MACE-MPA-0 (machine-learned potential) gives Pt₃Co₃Re₂MnV₃ (space group P-1) a heat of formation of -0.3 eV atom⁻¹. HSE predicts that the neutral Se_S defect (site 4 of 5) in ZnCd₅S₅Se (space group Cm) (36-atom cell) has a computed widest band gap in the vicinity of the Fermi level of 2.069 eV and a computed energy gap between occupied and unoccupied states of 2.069 eV. HSE03 gives Zn₂CdMg₂Te₅ (space group I-4m2) a computed smallest valence-to-conduction band gap at the same k-point of 2.073 eV and a harmonic average of the effective mass of holes over crystal directions of 0.349 m₀. SCAN+rVV10 predicts that the neutral Sbᵢ defect in Al₂Ga₅As₆Sb (space group R3m) (42-atom cell, from the pure elements) (remark: doubtful: it includes the strain energy of another functional's geometry) has a defect formation energy of 3.7 eV. GGA-PBEsol predicts that a thin (110)-oriented layer of VTlCs₂F₆ (about 13 Å thick) has a lattice parameter a of 6.482 angstrom, a lattice parameter b of 9.167 angstrom, a mean nearest-neighbour distance of 2.208 angstrom and a thickness t measured between outermost atomic centres of 11.72 angstrom. optB86b-vdW gives Pd substituting for Nb in Nb3Rh (space group Pm-3n) (1 in 24) (remark: doubtful: it includes the strain energy of another functional's geometry) a substitution energy of 0.1 eV. optB88-vdW predicts that a 2D form of WSTe (space group P6₃mc) (1 layer) (remark: doubtful) has an electron affinity χ of 3.3 eV. r²SCAN predicts that AlNbO₄ (aluminum niobate) (space group C2/c) (remark: doubtful) has an average electron effective mass of 4.50 m₀. MACE-MPA-0 (machine-learned potential) predicts that the Mn_Ir defect (14-fold site) in Ir₄Zr₃ (space group R-3) (1 in 16) has a substitution energy of 0.1 eV. HISS predicts that the neutral Ge_S defect (4-fold site) in GeS (germanium monosulfide) (space group Amm2) (24-atom cell) has an average DOS within approximately ±0.4 eV of the Fermi level of 0.142 states/eV per atom. HSE predicts that the W_Zr defect in PdIr₂Zr (space group P4/mmm) (1 in 8) has a substitution energy of 2.3 eV. r²SCAN predicts that RuYSi (space group P4/nmm) has a lattice parameter a of 4.207 angstrom and a lattice constant c of 6.504 angstrom. GGA-PBEsol predicts that the InZnAsTe(11-20) surface (space group R3m) (10.7 Å film) has a surface formation energy of 0.4 J/m². PET-MAD-S 1.6 (machine-learned potential) gives SrBF5 (space group Amm2) an average volume per atom of 12 A^3/atom. HSE gives the (11-20) surface of Hf2ZrTiN4 (space group P3m1) (7.7 Å film) a computed E_g of 0.0 eV. PBEsol+DMFT predicts that the (010) surface of HfZr2TiN2 (space group Amm2) (3.8 Å film) has a computed E_g of 0.0 eV.